According to r²SCAN+rVV10, a neutral S vacancy in BaPdS2 (Cmcm) has a vacancy-induced Δμ_tot of 0.00 μB.
According to r²SCAN+rVV10, a neutral Te-site vacancy (VTe) in RuTeS (P213, No. 198) has a vacancy-induced Δμ_tot of 0.00 μB.
At the r²SCAN+rVV10 level, a neutral S-site vacancy (VS) in Hf7Cu4S16 (R-3m, No. 166) shows a vacancy-induced Δμ_tot of 0.00 μB.
According to r2SCAN, a neutral N-site vacancy (VN) in MgSiN (P-3m1, No. 164) has a vacancy-induced Δμ_tot of 0.00 μB.
According to r2SCAN, a neutral Si vacancy in SiC (P63) has a vacancy-induced Δμ_tot of 0.00 μB.
At the r²SCAN+rVV10 level, a neutral In-site vacancy (VIn) in In2Se3 (indium(III) selenide) (Fddd, No. 70) shows a vacancy-induced Δμ_tot of 1 μB.
According to r2SCAN, a neutral O-site vacancy (v_O) in V3Sr4O10 (I4/mmm, No. 139) has a vacancy-induced Δμ_tot of 2.03 μB.
According to r2SCAN, a neutral Cd vacancy in Na2HgCd2Te4 (C2/c) has a vacancy-induced Δμ_tot of 0.00 μB.
According to r2SCAN, a neutral O-site vacancy (VO) in Ta7Cu3O19 (P63/m, No. 176) has a vacancy-induced Δμ_tot of 0.00 μB.
According to r2SCAN, a neutral Mn-site vacancy (VMn) in Al2MnGe (Cmcm, No. 63) has a vacancy-induced Δμ_tot of 1.78 μB.
According to r2SCAN, a neutral O-site vacancy (VO) in Th7Ni2O12 (P-3m1, No. 164) has a vacancy-induced Δμ_tot of 0.00 μB.
At the r2SCAN level, a neutral Al-site vacancy (VAl) in Al30MgO45 (R3, No. 146) shows a vacancy-induced Δμ_tot of 1 μB.
According to r2SCAN, a neutral O-site vacancy (VO) in Sc9Tl7O24 (P-1, No. 2) has a vacancy-induced Δμ_tot of 0.00 μB.
At the r2SCAN level, a neutral O vacancy in NaTlCu12Al16Th2O48 (Fm-3) shows a vacancy-induced Δμ_tot of 2 μB.
At the r2SCAN level, a neutral N-site vacancy (VN) in MoMnCoN3 (Cm, No. 8) shows a vacancy-induced Δμ_tot of 0.42 μB.
According to r2SCAN, a neutral N-site vacancy (VN) in Hf2YN2 (R-3m, No. 166) has a vacancy-induced Δμ_tot of 0.00 μB.
At the r2SCAN level, a neutral O-site vacancy (v_O) in VInSrO5 (C2/c, No. 15) shows a vacancy-induced Δμ_tot of 0.00 μB.
At the r2SCAN level, a neutral Ir-site vacancy (VIr) in Ga16Ir14Co (Fm-3m, No. 225) shows a vacancy-induced Δμ_tot of 0.00 μB.
At the r2SCAN level, a neutral N-site vacancy (VN) in TaHf4N4 (I4/m, No. 87) shows a vacancy-induced Δμ_tot of 0.00 μB.
At the r2SCAN level, a neutral Te vacancy in Ba3Si4Te (Pnma) shows a vacancy-induced Δμ_tot of 0.00 μB.
According to r2SCAN, a neutral N vacancy in SrLaWReN6 (R3) has a vacancy-induced Δμ_tot of 0.00 μB.
According to r2SCAN, a neutral Pb vacancy in RbPb2BiSe4 (R-3m) has a vacancy-induced Δμ_tot of 0.00 μB.
At the r2SCAN level, a neutral Ga-site vacancy (VGa) in GaAuSc2 (Fm-3m, No. 225) shows a vacancy-induced Δμ_tot of 0.00 μB.
According to r2SCAN, a neutral O-site vacancy (VO) in barite (barium sulfate) has a vacancy-induced Δμ_tot of 0.00 μB.
At the r2SCAN level, a neutral Se-site vacancy (VSe) in Mo3LiK3Se5 (P-1, No. 2) shows a vacancy-induced Δμ_tot of 0.00 μB.
According to r2SCAN, a neutral S-site vacancy (VS) in AuY4S2 (Cmcm, No. 63) has a vacancy-induced Δμ_tot of 0.00 μB.
At the r²SCAN+rVV10 level, a neutral Hg vacancy in Hg2Cd2TeSe3 (C2) shows a vacancy-induced Δμ_tot of 0.00 μB.
According to r2SCAN, a neutral La vacancy in LaPt2Si2 (P4/nmm) has a vacancy-induced Δμ_tot of 0.00 μB.
At the r²SCAN+rVV10 level, a neutral Ag-site vacancy (VAg) in Ag2CuNa2CsSb2 (C2/m, No. 12) shows a vacancy-induced Δμ_tot of 0.00 μB.
According to r2SCAN, a neutral Zn-site vacancy (VZn) in BeZn3S4 (R3m, No. 160) has a vacancy-induced Δμ_tot of 0.00 μB.
According to r2SCAN, a neutral O vacancy in Ba12BiV7O32 (Cm) has a vacancy-induced Δμ_tot of 0.00 μB.
According to r2SCAN, a neutral Ga-site vacancy (VGa) in GaZr2N (P63/mmc, No. 194) has a vacancy-induced Δμ_tot of 1.45 μB.